Simulation summary

With r2SCAN, we obtain for Zr2Ti2N3 (Cmmm) a shear modulus G of 125 GPa and a Young's modulus of 315 GPa. Calculations on BaThO3 (barium thorium oxide) (R-3) with r2SCAN+rVV10 yield a shear modulus G of 32 GPa and a Young's modulus of 86 GPa. With r2SCAN+rVV10, we obtain for Ac7BaSb5Te2Se (Pmmm) a shear modulus G of 30 GPa and a Young's modulus of 75 GPa. With LDA, we obtain for the Zr-Au compound ZrAu (P4/nmm) a shear modulus G of 66 GPa and a Young's modulus of 174 GPa. With r2SCAN+D4, we obtain for LiOH (P4/nmm) a shear modulus G of 11 GPa and a Young's modulus of 30 GPa. With r2SCAN, we obtain for W4Zr3Hf3N6S8Br4F2 (P3) a shear modulus G of 19 GPa and a Young's modulus of 49 GPa. With r2SCAN, we obtain for ScCo3B2 (scandium cobalt boride) (P6/mmm) a shear modulus G of 144 GPa and a Young's modulus of 356 GPa. With r2SCAN, we obtain for Ac6AsS5 (C2/m) a shear modulus G of 38 GPa and a Young's modulus of 98 GPa. Calculations on the Hf-Ti-Pd compound HfTiPd6 (P6_3/mmc) with r2SCAN yield a shear modulus G of 90 GPa and a Young's modulus of 234 GPa. Calculations on Ni8Ir2Zn8PbTe2 (I4/mmm) with r2SCAN yield a shear modulus G of 29 GPa and a Young's modulus of 80 GPa. Calculations on Ni3IrGe4 (nickel iridium germanide) (P2_1/m) with r2SCAN yield a shear modulus G of 74 GPa and a Young's modulus of 193 GPa. With r2SCAN, we obtain for Mn3CuAl3Si (Amm2) a shear modulus G of 73 GPa and a Young's modulus of 179 GPa. Calculations on Pt2Ti4N3 (platinum titanium nitride) (P-3m1) with PBEsol yield a shear modulus G of 120 GPa and a Young's modulus of 310 GPa. Calculations on Ta3Au (P4mm) with r2SCAN yield a shear modulus G of 57 GPa and a Young's modulus of 156 GPa. With r2SCAN, we obtain for LaMoO5 (lanthanum molybdenum oxide) (P-1) a shear modulus G of 36 GPa and a Young's modulus of 95 GPa. With r2SCAN, we obtain for Si7N8 (Imm2) a shear modulus G of 103 GPa and a Young's modulus of 260 GPa. With r2SCAN+rVV10, we obtain for Sn3In8Zn4MoSb15Te (Pm) a shear modulus G of 19 GPa and a Young's modulus of 50 GPa. With PBEsol, we obtain for Ti7AgGa2 (P4/mmm) a shear modulus G of 65 GPa and a Young's modulus of 166 GPa. Calculations on the Ru-Zn-Al compound Ru3ZnAl5 (Fdd2) with r2SCAN yield a shear modulus G of 80 GPa and a Young's modulus of 208 GPa. Calculations on CoTi2Se4 (cobalt titanium selenide) (C2/m) with r2SCAN yield a shear modulus G of 48 GPa and a Young's modulus of 117 GPa. Calculations on Ca4Be3SeO4F12 (P-4m2) with r2SCAN+rVV10 yield a shear modulus G of 31 GPa and a Young's modulus of 84 GPa. With r2SCAN, we obtain for the Ir-Ga compound Ir15Ga16 (Cmmm) a shear modulus G of 81 GPa and a Young's modulus of 217 GPa. Calculations on NiTi11O24 (nickel titanium oxide) (C2/m) with r2SCAN+U yield a shear modulus G of 117 GPa and a Young's modulus of 299 GPa. Calculations on Al2O3 (Pm) with r2SCAN yield a shear modulus G of 93 GPa and a Young's modulus of 235 GPa. When Al2O3 (R-3c) is measured, the shear modulus is 163 GPa (ceramic, pore-free). When Al2O3 (α, R-3c) is measured, the Young's modulus is 380 GPa.